## AlSb, (110)-cut slab, film thickness ~9 Å
r2SCAN results
computed band-gap energy: 0.90 eV

## InI, (001)-cut slab, approximately 12 Å thick, with Tl on the outermost In sites
r2SCAN results
computed band-gap energy: 1.79 eV

## beta-Si3N4 (P63/m)
PBE results
computed band-gap energy: 4.25 eV
lab value: Si3N4 (amorphous): band gap 5.0 eV (approximate value)

## zinc-blende GaN, (1 1 0) facet, 7.9 Å thick film
PBEsol results
computed band-gap energy: 1.54 eV
lab value: bulk GaN (zincblende, F-43m): band gap 3.27 eV (direct)

## LaNiGa2 (Cmmm), (100) surface, 10.7 Å film
LDA results
computed band-gap energy: 0.00 eV

## Cu2Sb, (001)-cut slab, approximately 12 Å thick, with Pb on the outermost Sb sites
PBEsol results
computed band-gap energy: 0.00 eV

## Mg2CdZnO4 (P3m1, no. 156), (11-20) facet, 5.1 Å thick film
PBE results
computed band-gap energy: 1.61 eV

## Na12O4BrClI2 (I4/mmm, no. 139)
PBE0@PBE results
computed band-gap energy: 4.15 eV